DFT results

ScHfCoZn [P4mm] by MACE-MPA-0 (machine-learned potential) (remark: without LO-TO splitting) => highest-frequency Γ mode without LO–TO splitting 191 cm^-1
CdAgCsSe₂ [I4̄m2] by SevenNet-0 (machine-learned potential) => heat of formation -0.71 eV atom⁻¹
Ba₉Ge₄O [I4/m], ε_[001] = +1%, uniaxial by HSE06 => mean transverse normal strain -0.328 %
NiCuTl₂Cl₆ [P3̄m1] by TM (remark: doubtful: it includes the strain energy of another functional's geometry) => heat of formation -0.86 eV atom⁻¹
Al₅Cu₄Mn [P4/mmm], -2.25% biaxial (100) strain at constant perpendicular cell length by PBEsol => mean nearest-neighbour distance 2.493 Å, minimum first-shell coordination distance d_min of Cu 2.504 Å, longest Cu bond length in the first coordination shell 2.966 Å
Al₈W [I4/mmm], under biaxial strain of -1% in the (001) plane by HSE06 => volume per atom 15.6 Å³ per atom
Ge4SeTe3 [Pm], +1.6% uniaxial strain along [100] by r²SCAN+rVV10 => volume per atom 26.9 Å³ per atom
ordered Mg₀.₅Hg₀.₂₅Zn₀.₂₅S [Cm], under biaxial strain of +1.5% in the (010) plane by HSE06 => calculated Eg 2.30 eV